First-principles data

When the reaction Ru(PF2)(PF3)2* → Ru(PF2)(PF3)* + PF3* on Ru(0001) is calculated with optB88-vdW//rev-vdW-DF2 (remark: this method puts whole depositions too far uphill), the reaction energy (each species adsorbed separately) is -0.22 eV.

When the reaction SiHMe3 → SiMe3* + H* (dissociative adsorption) on clean Mo(110) (1.12 nm² cell) is calculated with RPBE//r2SCAN+rVV10 (remark: not checked against measurements), the reaction energy (from the separated reactants to the product) is -0.61 eV.